r2SCAN meta-GGA gives brittle cleavage along a (111) sheet of Al solutes occupying Cu lattice sites in Cu (copper) in Fm-3m (1 Al per 3 primitive in-plane unit cells (planar density 6.03 × 10¹⁴ cm⁻²), electrically neutral cell, fracture plane between layers 2.06 Å apart, Al inside the crystal before fracture) (remark: estimated from the stress that remains) an expansion normal to the sheet of 0.05 Å.
r2SCAN meta-GGA predicts that (111) cleavage with H occupying interstitial sites on the fracture plane in Rh (elemental rhodium) in Fm-3m (1 H per 4 primitive in-plane unit cells (planar density 4.0 × 10¹⁴ cm⁻²), electrically neutral cell, fracture plane between layers 2.19 Å apart, H inside the crystal before fracture) (remark: r2SCAN probably overstates the clean faces' magnetism; estimated from the stress that remains) has an expansion normal to the sheet of 0.04 Å.